crystal	space group	system	functional	remark	result	lab value
FeRbSe2	C2/c, no. 15	-	optB86b-vdW+U	-	total magnetic moment per atom 0.00 μB per atom	-
Ta3CN2	Amm2, no. 38	-	PBEsol	-	λep 0.324; electronic MFP λe (T = 300 K) 9.196 nm	-
ZnGaInO4	R3m, no. 160	-4.5% uniaxial strain along [11-20]	r2SCAN	-	cell volume per atom 11.5 Å3/atom	-
GeBi4Te7	P-3m1	-1.6% uniaxial strain along [11-20]	optB86b-vdW	-	elastic strain energy 1.371 meV atom⁻¹; tension-positive uniaxial stress -0.825 GPa	-
fcc Pd	-	+1.6% biaxial strain in the (110) plane, other dimensions held	PBEsol	-	electrical resistivity at 300 K 9.1 μΩ-cm	unstrained Pd (Fm-3m): resistivity 10.7 μΩ cm (291 K, conductivity)
NiFe2Te3	R-3c, no. 167	-	SevenNet-0 (machine-learned potential)	-	Hill-averaged shear modulus GH 22.19 GPa; Hill Young's modulus EH 61.41 GPa; highest Γ-point phonon frequency of the simulation cell 173.5 cm⁻¹; VRH Poisson's ratio 0.384; vL (polycrystal) 3.736 km s⁻¹; polycrystalline transverse sound velocity 1.623 km s⁻¹	-
Y2BiO2	I4/mmm	+1.2% biaxial strain in the (100) plane	HSE06	-	lowest zone-center optical phonon frequency (negative if imaginary) 54.39 cm⁻¹	-
VCsTe2	C2/c, no. 15	-	r2SCAN+rVV10	-	formation energy -0.82 eV per atom	-
ZrBe5	P6/mmm, no. 191	-	PBEsol	-	C33 274.9 GPa; C44 163.9 GPa; VRH Poisson's ratio 0.162; vL (polycrystal) 8.739 km s⁻¹; polycrystalline transverse sound velocity 5.550 km s⁻¹; Debye temperature from elastic constants 836.9 K	-
Sc3In3AlN7	R3m	-	PBEsol	-	compression modulus 202 GPa	-
Sn2AsS	R-3m, no. 166	-2.4% uniaxial strain along [11-20]	PBEsol	without LO-TO splitting	highest phonon wavenumber at q = 0 (without LO–TO splitting) 165 cm⁻¹	-
BeCdSSe	Cm, no. 8	-	HSE06	-	calculated energy gap 2.37 eV	-
CaBa2S3	Immm, no. 71	-	r2SCAN	-	reciprocal of the direction-averaged inverse hole effective mass 0.619 m0	-
Ga2Bi5ScO2	I4/mmm, no. 139	-	HSE06	-	calculated energy gap 0.00 eV	-
MoSi2-type AlAu2	-	-0.8% uniaxial strain along [110]	OFR2	-	cell volume per atom 16.1 Å3/atom	-
In2Ga2AsSbP2	Pm	-	r2SCAN	-	formation energy -0.35 eV per atom	-
ordered Si0.3Ge0.7	R3m, no. 160	-2% biaxial strain in the (0001) plane	GFN1-xTB (tight binding)	doubtful: the gap is so narrow that the bands may be crossed or inverted	calculated energy gap 0.02 eV	-
AlW2Ti3	P4/mmm, no. 123	-	r2SCAN	-	a-axis lattice constant 3.228 Å; lattice parameter c 9.257 Å; density 9.264 g cm⁻³; average nearest-neighbour interatomic distance 2.716 Å; mean nearest-neighbour (NN) distance of tungsten for a coordination number of 14 2.928 Å	-
AgCs5Cl4	I4/mmm, no. 139	on the lattice of Cs5AgBr4	PBEsol	-	calculated energy gap 1.55 eV	-
CuZnCa	P4/nmm, no. 129	-	PBEsol	-	formation energy -0.16 eV per atom	-
CoW3	Pm-3n, no. 223	-	EAM (force field)	-	cell volume per atom 15.6 Å3/atom	-
HfMoSe3Te	P3m1	-	HSE06	doubtful: it includes the strain energy of another functional's geometry	formation energy -0.79 eV per atom	-
La4N2Se3	C2/c	-	HSE06	-	calculated smallest valence-to-conduction band gap at the same k-point 2.437 eV	-
In2AsAlSb4	Pm, no. 6	-	PET-MAD-S 1.6 (machine-learned potential)	-	compression modulus 40 GPa	-